Computed values

| crystal | case | method | remark | 0 K thermochemical threshold energy [eV] |
|---|---|---|---|---|
| the gas-phase dissociative ionization e⁻ + Sn(NMe2)4 → Sn(NMe2)3 + NMe2⁺ + 2 e⁻ | - | r2SCAN-D4//ωB97X-D3(BJ) | not checked against measurements; a ground state's spin is unsure; the ion is taken intact, though it has a lower isomer | 10.48 |
| gas-phase dissociative electron attachment e⁻ + IrCp(C2H4) → Ir(C2H4)⁻ + Cp | - | r2SCAN-D4//ωB97X-D3(BJ) | not checked against measurements; a ground state's spin is unsure | 3.06 |
| gas-phase dissociative ionization e⁻ + Ta(NtBu)(NEtMe)3 → Ta(NEtMe)3 + NtBu⁺ (rearranged) + 2 e⁻ | - | PBE0-D3(BJ)//ωB97X-D3(BJ) | not checked against measurements | 12.12 |
| the gas-phase dissociative ionization e⁻ + Hf(iPr)Cl3 → HfCl3 + iPr⁺ + 2 e⁻ | - | r2SCAN-D4//ωB97X-D3(BJ) | not checked against measurements | 10.23 |
| gas-phase dissociative electron attachment e⁻ + Me2NNH2 → (CH3)2NNH + H⁻ | parent molecule: 1,1-dimethylhydrazine | ωB97M-V//ωB97X-D3(BJ) | not checked against measurements | 2.60 |
| gas-phase dissociative ionization e⁻ + GaMe2(CH2tBu) → GaMe2⁺ + CH2tBu + 2 e⁻ | - | PBE0-D3(BJ)//ωB97X-D3(BJ) | not checked against measurements | 8.90 |
| gas-phase ion-pair formation e⁻ + GaF3(NCMe) → GaF3⁻ + MeCN⁺ + e⁻ | NCMe: acetonitrile | r2SCAN-D4//ωB97X-D3(BJ) | not checked against measurements | 10.94 |
| the gas-phase ion-pair formation e⁻ + NH2Cl → NHCl⁺ + H⁻ + e⁻ | - | CCSD(T)//ωB97X-D3(BJ) | not checked against measurements; a ground state's spin is unsure | 13.67 |
| polar dissociation of an isolated AlF(NH2) molecule to AlF⁺ and NH2⁻ by electron impact | - | B2GP-PLYP-D3(BJ)//ωB97X-D3(BJ) | not checked against measurements | 11.30 |
| appearance of Br⁺ from gaseous CoBr(CO)3 under electron impact (co-products: Co(CO)3 + 2 e⁻) | - | B2GP-PLYP-D3(BJ)//ωB97X-D3(BJ) | not checked against measurements; a ground state's spin is unsure; spin-contaminated | 14.91 |
| gas-phase DEA reaction FeBr(CO)3 + e⁻ → Fe(CO)3 + Br⁻ | - | r2SCAN-D4//ωB97X-D3(BJ) | not checked against measurements; a ground state's spin is unsure | -0.34 |
| appearance of H⁺ from gaseous SiHF2 under electron impact (co-products: SiF2 + 2 e⁻) | - | r2SCAN-D4//ωB97X-D3(BJ) | not checked against measurements | 15.60 |
| gas-phase dissociative ionization e⁻ + AlMe2(SiCl3) → AlMe(SiCl3) + CH3⁺ + 2 e⁻ | - | r2SCAN-D4//ωB97X-D3(BJ) | not checked against measurements | 13.35 |
| gas-phase dissociative electron attachment e⁻ + Mo(EtCp)2H → Mo(EtCp)2⁻ + H | - | r2SCAN-D4//ωB97X-D3(BJ) | not checked against measurements | 2.14 |
| gas-phase electron-impact dissociative ionization NbF5(AsH3) + e⁻ → AsH3⁺ + NbF5 + 2e⁻ | - | r2SCAN-D4//ωB97X-D3(BJ) | not checked against measurements | 10.06 |
| dissociative electron capture by gaseous C2F5Br to form atomic fluorine and CF2BrCF2⁻ (a loose cluster of fragments) | parent molecule: bromopentafluoroethane | r2SCAN-D4//ωB97X-D3(BJ) | not checked against measurements | 2.55 |
| dissociative ionization of gas-phase HOCl by electron impact to give ClO⁺ + H + 2e⁻ | - | CCSD(T)//ωB97X-D3(BJ) | not checked against measurements | 14.84 |
| gas-phase dissociative ionization e⁻ + Nb(vinyl)F4 → NbF4 + C2H3⁺ + 2 e⁻ | - | B2GP-PLYP-D3(BJ)//ωB97X-D3(BJ) | not checked against measurements | 11.37 |
| the gas-phase dissociative ionization e⁻ + Fe(CO)3(OH2) → Fe(CO)2(OH2)⁺ + CO + 2 e⁻ | - | r2SCAN-D4//ωB97X-D3(BJ) | not checked against measurements | 8.38 |
| gas-phase dissociative ionization e⁻ + SiF3(SMe) → SiF2(SMe) + F⁺ + 2 e⁻ | - | B2GP-PLYP-D3(BJ)//ωB97X-D3(BJ) | not checked against measurements | 24.16 |
| gas-phase dissociative electron attachment e⁻ + SiMe3Br → SiMe2Br⁻ + CH3 | - | B2GP-PLYP-D3(BJ)//ωB97X-D3(BJ) | not checked against measurements | 2.26 |
| gas-phase dissociative electron attachment e⁻ + TeH(SiMe3) → TeH⁻ + SiMe3 | - | PBE0-D3(BJ)//ωB97X-D3(BJ) | not checked against measurements | 0.91 |
| the gas-phase dissociative electron attachment e⁻ + Ni(EtCp) → Ni + EtCp⁻ | - | ωB97M-V//ωB97X-D3(BJ) | not checked against measurements | 1.14 |
| gas-phase ion-pair formation e⁻ + AlMe(vinyl) → AlMe⁺ + C2H3⁻ + e⁻ | - | ωB97M-V//ωB97X-D3(BJ) | not checked against measurements | 9.15 |